compound, space group, theory, remark, formation energy from the elements [eV atom⁻¹]
W2Nb2S7Se, "Pm, #6", DFT-LDA, doubtful: it includes the strain energy of another functional's geometry, -1.2